We ran rev-vdW-DF2 on the Ti2MoAl (110) surface (P4/mmm, tetragonal) (13.7 Å thick film) (remark: doubtful: it includes the strain energy of another functional's geometry) and found that its surface energy per unit area is 2.33 J/m2.